Computed values

| crystal | space group | system | method | remark | surface energy [J/m²] |
|---|---|---|---|---|---|
| PtAuTe₄ | P3̄m1 | (0001) facet | r2SCAN+D4 | - | 0.25 |
| Co₄Sn₆Te₃S₃ | R3̄ | (112̄0) facet, without spin polarization | DFT (r2SCAN) | may be polar | 0.91 |
| V₂Mn₅Co₂Al₃ | I4̄m2 | (114) facet | DFT (r2SCAN) | - | 2.20 |
| Na₄InGa₃Bi₂Sb₁₄ | Pm | (103) facet | r2SCAN+rVV10 | may be polar | 0.55 |
| Ba₃Sc₂IrO₉ | Immm | (150) facet | DFT (r2SCAN) | - | 1.18 |
| wurtzite MgTe | P63mc | (20-21) surface | r2SCAN+rVV10 | perhaps lowered by a distortion | 0.58 |
| ordered Ga₀.₂Al₀.₈N | R3m | (112̄3) facet | DFT (r2SCAN) | may be polar | 2.64 |
| LuScH₂O₂ | P4̄m2 | (112) facet | DFT (r2SCAN) | - | 1.15 |
| TiGeO4 | Cmmm | (010) surface | DFT (r2SCAN) | - | 0.81 |
| Zr₃C₂N | P3̄m1 | (011̄2) facet | DFT (r2SCAN) | - | 1.64 |
| MnRhSn | P6₃/mmc | (101̄3) facet | DFT (r2SCAN) | - | 1.21 |
| CsLiWO₄ | I4̄ | (100) facet | DFT (r2SCAN) | - | 0.32 |